With r²SCAN+U, we obtain for Ba2CuMgMo2F14 in C2/c a copper site moment of -0.75 μB and a molybdenum site moment of 1.70 μB. Calculations on Na2YbNb2O7 in Imm2 with DFT (r2SCAN) yield an ytterbium site moment of 0.28 μB.